DFT results

We ran PBEsol on cubic ZnAg3 (space group Pm-3m) (in the Pt3Zn lattice) and found that its nearest-neighbor distance averaged over all atoms is 2.740 Å and its average Ag-site bond length (12 nearest neighbors) is 2.740 Å.
We ran PBEsol on trigonal Al2Ti4CN (space group P-3m1) (-1.5% axial strain along [1-100] at fixed cross-section) and found that its nearest-neighbor distance averaged over all atoms is 2.249 Å, its distance from titanium to the closest atom in its first coordination shell is 2.055 Å and its maximum first-shell Ti–neighbour separation r_max is 2.078 Å.
When monoclinic Cr2Ti3N5 (space group C2/m) (under biaxial strain of +1.6% in the (010) plane, other dimensions fixed) is calculated with PBEsol, the nearest-neighbor distance averaged over all atoms is 2.073 Å, the distance from titanium to the closest atom in its first coordination shell is 2.064 Å and the maximum first-shell Ti–neighbour separation r_max is 2.175 Å.
We ran rev-vdW-DF2 on trigonal ScB2N3 (space group P-3m1) (in the AlB2N3 lattice) and found that its nearest-neighbor distance averaged over all atoms is 1.678 Å and its average Sc-site bond length (3 nearest neighbors) is 1.904 Å.
When orthorhombic ordered InAs0.25Sb0.75 (space group Amm2) (in the Ga4AsSb3 lattice) is calculated with PBEsol, the nearest-neighbor distance averaged over all atoms is 2.599 Å and the average In-site bond length (4 nearest neighbors) is 2.645 Å.
We ran rev-vdW-DF2 on rhombohedral ZrSiCSn (space group R3m) (in the PbSiCSn lattice) and found that its nearest-neighbor distance averaged over all atoms is 2.458 Å and its average Zr-site bond length (7 nearest neighbors) is 2.813 Å.
We ran PBE on rhombohedral ordered LiCd0.5Zn0.5P (space group R3m) (-4.5% axial strain along [1-100] at fixed cross-section) and found that its nearest-neighbor distance averaged over all atoms is 2.481 Å, its distance from lithium to the closest atom in its first coordination shell is 2.459 Å and its maximum first-shell Li–neighbour separation r_max is 2.953 Å.
We ran r2SCAN on a 2D form of ZrNbS2Te2 (+2.4% in-plane biaxial strain) and found that its nearest-neighbor distance averaged over all atoms is 2.628 Å, its vertical height h between the lowest and highest atoms is 3.755 Å, its distance from zirconium to the closest atom in its first coordination shell is 2.577 Å and its maximum first-shell Zr–neighbour separation r_max is 2.577 Å.
We ran PBEsol on monoclinic IrLi2O3 (space group C2/m) (+3% axial strain along [001] at fixed cross-section) and found that its nearest-neighbor distance averaged over all atoms is 1.879 Å, its distance from oxygen to the closest atom in its first coordination shell is 1.792 Å and its maximum first-shell O–neighbour separation r_max is 2.427 Å.
When tetragonal ZrSrO3 (space group P4/mmm) (in the SrRuO3 lattice) is calculated with PBE, the nearest-neighbor distance averaged over all atoms is 2.142 Å and the average Zr-site bond length (6 nearest neighbors) is 1.984 Å.
We ran PBE on RbOH (space group Cmcm) (+2% biaxial strain in the (001) plane, other dimensions held) and found that its nearest-neighbor distance averaged over all atoms is 1.571 Å, its distance from rubidium to the closest atom in its first coordination shell is 2.764 Å and its maximum first-shell Rb–neighbour separation r_max is 3.386 Å.
We ran LDA on wurtzite CdSe (space group P63mc) (+3% uniaxial strain along [11-20], other dimensions held) and found that its nearest-neighbor distance averaged over all atoms is 2.630 Å, its distance from selenium to the closest atom in its first coordination shell is 2.630 Å and its maximum first-shell Se–neighbour separation r_max is 2.639 Å.